Calculated properties

Mo3Se2STe3, sheet by DFT (PBEsol) (remark: doubtful: the cell and its end members may not have kept one structure) => alloy formation energy referenced to the corresponding MoSeTe and MoSTe sheets -3.132 meV/atom
Mo2SeSTe2, sheet by r²SCAN+rVV10 (remark: doubtful: the cell and its end members may not have kept one structure) => alloy formation energy referenced to the corresponding MoSeTe and MoSTe sheets -2.741 meV/atom